Calculated properties

crystal  space group  functional  result  expt.
KSc3In2Se6  C2/m  r²SCAN+rVV10  density 4.82 g cm⁻³; decomposition energy (negative if stable) 20 meV per atom; cohesive energy 4.47 eV/atom  -
Sn2TeSe  R3m  r²SCAN+rVV10  density 6.23 g cm⁻³; decomposition energy (negative if stable) 29 meV per atom; cohesive energy 3.36 eV/atom  -
Na6TlTe2  P3m1  r²SCAN+rVV10  density 3.56 g cm⁻³; decomposition energy (negative if stable) 61 meV per atom; cohesive energy 2.29 eV/atom  -
CaGe  P2_1/c  r²SCAN  density 3.81 g cm⁻³; decomposition energy (negative if stable) 72 meV per atom; cohesive energy 3.67 eV/atom  -
Ni6Au3Ga2  P-1  r²SCAN  density 12.50 g cm⁻³; decomposition energy (negative if stable) 70 meV per atom; cohesive energy 4.12 eV/atom; N(EF) 0.60 per eV per atom  -
TlSn30TcSe32  P1  r²SCAN+rVV10  density 6.13 g cm⁻³; decomposition energy (negative if stable) 37 meV per atom; cohesive energy 3.56 eV/atom; N(EF) 0.00 per eV per atom  -
KLaTe2  R-3m  r²SCAN+rVV10  density 4.69 g cm⁻³; decomposition energy (negative if stable) -90 meV per atom; cohesive energy 4.28 eV/atom  -
BiAu3O6  R3m  r²SCAN  density 9.06 g cm⁻³; decomposition energy (negative if stable) 87 meV per atom; cohesive energy 3.33 eV/atom  -
Cs2Li2HfS4  P4_2/mcm  r²SCAN  density 3.75 g cm⁻³; cohesive energy 4.17 eV/atom  -
EuAg7ZnIn7Te12Se4  P1  r²SCAN+rVV10  density 5.94 g cm⁻³; decomposition energy (negative if stable) 57 meV per atom; cohesive energy 3.13 eV/atom  -
BaNd2S4  Pnma  r²SCAN+rVV10  density 4.92 g cm⁻³; decomposition energy (negative if stable) -25 meV per atom  density = 4.83 g/cm³ (CaFe2O4 type, X-ray density)
LiTa3Ru4  I4/mmm  r²SCAN  density 13.27 g cm⁻³; decomposition energy (negative if stable) -72 meV per atom; cohesive energy 6.79 eV/atom; N(EF) 0.22 per eV per atom  -
NaAcMnWO6  Pc  r²SCAN  density 7.60 g cm⁻³; decomposition energy (negative if stable) 18 meV per atom; cohesive energy 5.94 eV/atom  -
Ta5Se2  I4/mmm  r²SCAN+rVV10  density 13.42 g cm⁻³; decomposition energy (negative if stable) 1 meV per atom; cohesive energy 7.19 eV/atom; N(EF) 0.60 per eV per atom  -
W10Re2GeSi  Pmma  r²SCAN  density 17.86 g cm⁻³; decomposition energy (negative if stable) 46 meV per atom; cohesive energy 7.39 eV/atom; N(EF) 0.48 per eV per atom  -
cubic hafnium(IV) nitride  -  r²SCAN  density 13.09 g cm⁻³; decomposition energy (negative if stable) 79 meV per atom; cohesive energy 7.30 eV/atom  density = 13.06 g/cm³ (cubic (c-Hf3N4))